Crystal; Space group; System; Method; Remark; Result
skutterudite LaRu₄Sb₁₂; -; +1.5% uniaxial strain along [001]; r2SCAN; -; "density of states within about 0.4 eV of the Fermi energy 0.509 states/eV per atom; total energy per atom referenced to zero strain 3.048 meV/atom; uniaxial stress (tension positive) 2.720 GPa"
Ag₄BaMg₆; P6̄m2; +2.25% shear strain between [11-20] and [0001]; mBEEF; -; density of states within about 0.4 eV of the Fermi energy 0.519 states/eV per atom
Fe5Pd6Ge; Immm; -; SOGGA11; -; "density of states within about 0.4 eV of the Fermi energy 0.865 states/eV per atom; spin polarization near the Fermi level -61.40 %; maximum spin magnetic moment on a single atom 2.942 Bohr magnetons"
Sr2NiTaO6; Fm-3m; spins alternating (111) planes; PBEsol; -; "density of states within about 0.4 eV of the Fermi energy 0.270 states/eV per atom; maximum spin magnetic moment on a single atom 0.454 Bohr magnetons; ΔE relative to the ferromagnetic (FM) start 119.3 meV per Ni atom"
C₁₂H₁₆Cl₂AuN₄O₂; P1̄; -; rVV10; doubtful: a missing or small moment may come from starting with too little spin, or none; density of states within about 0.4 eV of the Fermi energy 0.074 states/eV per atom
Ge₄Ni₄Pt₃Ru; P3m1; -; TM; -; density of states within about 0.4 eV of the Fermi energy 0.607 states/eV per atom
B₃Ga₅N₇P; P3m1; -; rVV10; -; density of states within about 0.4 eV of the Fermi energy 0.123 states/eV per atom
Ag₇Au₂Sn₃; P3m1; on the lattice of Ag7Cu2Sn3; r2SCAN; -; density of states within about 0.4 eV of the Fermi energy 0.299 states/eV per atom
CrTa₁₁; Cmmm; +0.8% biaxial strain in the (001) plane; r2SCAN; -; "density of states within about 0.4 eV of the Fermi energy 1.202 states/eV per atom; total energy per atom referenced to zero strain 1.460 meV/atom; direction-averaged in-plane stress σ_ip (positive for tension) 1.747 GPa"
Cu₂IN; P6̄m2; -; AM05; -; density of states within about 0.4 eV of the Fermi energy 0.404 states/eV per atom
orthorhombic dinickel silicide; -; -1% uniaxial strain along [010]; r2SCAN; -; "density of states within about 0.4 eV of the Fermi energy 0.386 states/eV per atom; total energy per atom referenced to zero strain 0.691 meV/atom; uniaxial stress (tension positive) -2.448 GPa"
Co₉FePd₂; P3m1; on the lattice of FeCo9Ni2; r2SCAN; -; "density of states within about 0.4 eV of the Fermi energy 0.690 states/eV per atom; spin polarization near the Fermi level -62.17 %; maximum spin magnetic moment on a single atom 2.835 Bohr magnetons"
S₈Sn₃Ta; P3̄m1; -1.5% biaxial strain in the (0001) plane; OFR2; -; density of states within about 0.4 eV of the Fermi energy 0.167 states/eV per atom
Mo₂Se₈SnW; P3m1; -; r2SCAN+D3(BJ); -; "density of states within about 0.4 eV of the Fermi energy 0.146 states/eV per atom; modulus of rigidity (Hill average) 25.42 GPa; Young's modulus (Voigt–Reuss–Hill average) 63.97 GPa; second-order elastic constant C11 141.2 GPa; second-order elastic constant C12 30.46 GPa; second-order elastic constant C13 17.24 GPa"
AlAu₂CuTe₄; Aem2; at 1.5 GPa; HSE06; -; density of states within about 0.4 eV of the Fermi energy 0.442 states/eV per atom
lanthanum cuprate (La₂CuO₄); Cmce; +2% biaxial strain in the (001) plane; r2SCAN; -; "density of states within about 0.4 eV of the Fermi energy 0.138 states/eV per atom; total energy per atom referenced to zero strain 6.947 meV/atom; direction-averaged in-plane stress σ_ip (positive for tension) 3.156 GPa"